[PBEsol ΔSCF on r2SCAN+rVV10 geometries] bare Pd(111), surface Pd atom (bonded to 9 Pd, and to Si of the adsorbate; 0.1 Å above the adsorbate-free surface's top heavy atom; Pd-Pd 2.73 to 2.80 Å, Pd-adsorbate Si 2.61 Å) beside reacted SiH2Cl2 (split into Cl2Si (on Pd) and 2 × H (on Pd)), coverage 0.95 per nm² (remark: its lab check passed, but had no case like this; other products may be lower): Pd 3d5/2 core-level binding energy relative to E_F (calibrated against one experimental peak) = 335.06 eV, XPS chemical shift of Pd 3d5/2 from the substrate component = -0.02 eV